DFT results

B4C (tetraboron carbide) (#8), interstitial silver atom (Ag_i), μ_i = μ_i(pure element) for every species | HSE (remark: a lower state may be missing; the guest may have taken a host atom's site; not checked against measurements) | formation energy at the VBM for charge state -2 14.26 eV | formation energy at the VBM for charge state -3 17.46 eV
hexagonal La2O3 (P-3m1), Au on La's site, in the growth that favours it most, with chemical potentials relative to the elements of 0 eV for Au and -7.53 eV for La | r²SCAN with HSE06 band edges (remark: not checked against measurements) | formation energy at the VBM for charge state -3 11.05 eV | formation energy at the VBM for charge state -4 13.88 eV | defect formation enthalpy with the Fermi energy at midgap 0.99 eV
Bi3SbTe6 (#166), interstitial palladium atom (Pd_i), alloy with ordered site occupancies, growth conditions best suited to forming the defect, μ_Pd − μ_Pd(elemental) = -0.87 eV | r²SCAN+rVV10 with HSE06 band edges (remark: a lower state may be missing; the defect may not keep this charge in a larger cell; not checked against measurements) | formation energy at the VBM for charge state +4 1.94 eV | formation energy at the VBM for charge state +3 1.61 eV | formation energy at the VBM for charge state +2 1.33 eV | formation energy at the VBM for charge state +1 1.15 eV
trigonal yttrium oxide fluoride, interstitial silver atom (Ag_i), best-case growth conditions for incorporation, μ_Ag = 0 eV with the elemental standard state as zero | r²SCAN with HSE06 band edges (remark: a lower state may be missing; not checked against measurements) | formation energy at the VBM for charge state +2 -0.18 eV | formation energy at the VBM for charge state +1 0.73 eV | formation energy at the VBM for charge state 0 6.26 eV | formation energy at the VBM for charge state -1 11.53 eV | defect formation enthalpy with the Fermi energy at midgap 4.05 eV
ordered In0.75Al0.25As (#215), indium-site lead (Pb_In), ordered alloy, under the most favorable growth conditions for the defect, Δμ_Pb = -0.17 eV and Δμ_In = -0.72 eV relative to the elemental phases | r²SCAN+rVV10 with HSE06 band edges (remark: not checked against measurements) | formation energy at the VBM for charge state +1 -0.04 eV | defect formation enthalpy with the Fermi energy at midgap 0.48 eV
rhombohedral barium titanium oxide, interstitial gold atom (Au_i), best-case growth conditions for incorporation, μ_Au = 0 eV with the elemental standard state as zero | r²SCAN with HSE06 band edges (remark: a lower state may be missing; the defect may not keep this charge in a larger cell; not checked against measurements) | formation energy at the VBM for charge state +4 -0.11 eV
zircon-type ZrSiO4, interstitial nickel atom (Ni_i), μ_i = μ_i(pure element) for every species | HSE (remark: a lower state may be missing; a hybrid suits this metal reservoir poorly; not checked against measurements) | formation energy at the VBM for charge state -2 15.81 eV
ordered ZnSe0.25S0.75 (#215), zinc-site zirconium (Zr_Zn), ordered alloy, under the most favorable growth conditions for the defect, Δμ_Zr = -1.83 eV and Δμ_Zn = -0.07 eV relative to the elemental phases | r²SCAN with HSE06 band edges (remark: not checked against measurements) | formation energy at the VBM for charge state +2 -1.34 eV | formation energy at the VBM for charge state +1 0.28 eV | formation energy at the VBM for charge state 0 2.80 eV | formation energy at the VBM for charge state -1 5.89 eV | formation energy at the VBM for charge state -2 9.34 eV | defect formation enthalpy with the Fermi energy at midgap 1.69 eV
ordered Ga0.75Al0.25P (#215), phosphorus-site boron (B_P), ordered alloy, under the most favorable growth conditions for the defect, Δμ_B = -0.2 eV and Δμ_P = -1.05 eV relative to the elemental phases | r²SCAN with HSE06 band edges (remark: not converged with the cell's size; not checked against measurements) | formation energy at the VBM for charge state 0 3.24 eV
WO3 (tungstic oxide) (#14), interstitial arsenic atom (As_i), best-case growth conditions for incorporation, μ_As = 0 eV with the elemental standard state as zero | r²SCAN with HSE06 band edges (remark: a lower state may be missing; an unsure finite-size correction; not checked against measurements) | formation energy at the VBM for charge state +5 -10.07 eV
tetragonal germanium oxide, interstitial copper atom (Cu_i), best-case growth conditions for incorporation, μ_Cu = 0 eV with the elemental standard state as zero | r²SCAN with HSE06 band edges + a hydrogenic model with r²SCAN's band mass (remark: a lower state may be missing; not checked against measurements) | formation energy at the VBM for charge state 0 5.34 eV
MgAl2O4 spinel (Fd-3m), Br on O's site, in the growth that favours it most, with chemical potentials relative to the elements of -2.21 eV for Br and -5.51 eV for O | r²SCAN with HSE06 band edges (remark: not converged with the cell's size; the defect may not keep this charge in a larger cell; an unsure finite-size correction; not checked against measurements) | formation energy at the VBM for charge state +3 -0.85 eV
tellurobismuthite (bismuth(III) telluride), bismuth-site erbium (Er_Bi), at chemical potentials of 0 eV (Er) and 0 eV (Bi) with respect to the elemental reference phases | r²SCAN+rVV10 with HSE06 band edges (remark: the guest's 4f shell is frozen; not checked against measurements) | formation energy at the VBM for charge state +2 -2.33 eV | formation energy at the VBM for charge state 0 -3.19 eV | defect formation enthalpy with the Fermi energy at midgap -3.19 eV
ordered Mg0.125Zn0.875Se (#216), magnesium-site indium (In_Mg), ordered alloy, under the most favorable growth conditions for the defect, Δμ_In = 0 eV and Δμ_Mg = -1.58 eV relative to the elemental phases | r²SCAN with HSE06 band edges + a hydrogenic model with r²SCAN's band mass (remark: not checked against measurements) | formation energy at the VBM for charge state 0 1.12 eV
ordered GeSe0.75S0.25 (#2), interstitial molybdenum atom (Mo_i), alloy with ordered site occupancies, growth conditions best suited to forming the defect, μ_Mo − μ_Mo(elemental) = -1.78 eV | r²SCAN+rVV10 with HSE06 band edges (remark: a lower state may be missing; an unsure finite-size correction; not checked against measurements) | formation energy at the VBM for charge state +4 2.47 eV
Mg3CdTe4 (P-43m), As on Cd's site, an ordered alloy, in the growth that favours it most, with chemical potentials relative to the elements of 0 eV for As and -0.94 eV for Cd | r²SCAN+rVV10 with HSE06 band edges (remark: an unsure finite-size correction; not checked against measurements) | formation energy at the VBM for charge state -3 9.63 eV
ordered AlSb0.125As0.875 (#216), antimony-site boron (B_Sb), ordered alloy, under the most favorable growth conditions for the defect, Δμ_B = -0.09 eV and Δμ_Sb = -0.54 eV relative to the elemental phases | r²SCAN with HSE06 band edges (remark: not checked against measurements) | formation energy at the VBM for charge state -1 2.72 eV | formation energy at the VBM for charge state -2 3.44 eV | defect formation enthalpy with the Fermi energy at midgap 1.79 eV
zinc-blende ZnSe (F-43m), interstitial Ag, in the growth that favours it most, with chemical potentials relative to the elements of 0 eV for Ag | r²SCAN with HSE06 band edges (remark: a lower state may be missing; not checked against measurements) | formation energy at the VBM for charge state +1 0.38 eV | defect formation enthalpy with the Fermi energy at midgap 1.59 eV
3R-MoS2 (R3m), interstitial Ag, in the growth that favours it most, with chemical potentials relative to the elements of 0 eV for Ag | r²SCAN+rVV10 with HSE06 band edges + a hydrogenic model with r²SCAN's band mass (remark: a lower state may be missing; not checked against measurements) | formation energy at the VBM for charge state 0 2.41 eV
ordered Hf0.5Zr0.5O2 (#4), interstitial palladium atom (Pd_i), ordered alloy, chemical potentials referenced to the elemental phases | HSE (remark: a lower state may be missing; the guest may have taken a host atom's site; a hybrid suits this metal reservoir poorly; not checked against measurements) | formation energy at the VBM for charge state -2 14.10 eV
InAl3As4 (P-43m), Gd on Al's site, an ordered alloy, in the growth that favours it most, with chemical potentials relative to the elements of -2.83 eV for Gd and -0.47 eV for Al | r²SCAN with HSE06 band edges (remark: the defect may not keep this charge in a larger cell; the guest's 4f shell is frozen; not checked against measurements) | formation energy at the VBM for charge state +1 2.38 eV | formation energy at the VBM for charge state -1 4.46 eV | formation energy at the VBM for charge state -2 7.19 eV
rhombohedral lanthanum aluminum oxide, lanthanum-site gold (Au_La), μ_i = μ_i(pure element) for every species | HSE (remark: a lower state may be missing; a hybrid suits this metal reservoir poorly; not checked against measurements) | formation energy at the VBM for charge state +1 11.33 eV | formation energy at the VBM for charge state 0 11.89 eV
ordered Ga0.5Al0.5Sb (#115), aluminum-site iridium (Ir_Al), ordered alloy, under the most favorable growth conditions for the defect, Δμ_Ir = -1.59 eV and Δμ_Al = -0.48 eV relative to the elemental phases | r²SCAN+rVV10 with HSE06 band edges (remark: a lower state may be missing; not checked against measurements) | formation energy at the VBM for charge state +1 2.87 eV | formation energy at the VBM for charge state 0 3.35 eV | defect formation enthalpy with the Fermi energy at midgap 3.35 eV
zinc blende ZnS, zinc-site lead (Pb_Zn), under the most favourable growth conditions for the dopant, Δμ_Pb = -1.32 eV and Δμ_Zn = -1.97 eV relative to the elemental phases | r²SCAN with HSE06 band edges (remark: not checked against measurements) | formation energy at the VBM for charge state +2 -0.10 eV | formation energy at the VBM for charge state +1 0.45 eV | formation energy at the VBM for charge state 0 1.64 eV | defect formation enthalpy with the Fermi energy at midgap 1.64 eV